Calculated properties

| compound | space group | case | method | result |
|---|---|---|---|---|
| Pb2CdZnSe4 | Pm | at 1 GPa | DSH | calculated bandgap 2.00 eV |
| Hf2 O6 Sn1 Sr1 | R3, #146 | - | LDA+U | electron band mass 1.25 mₑ |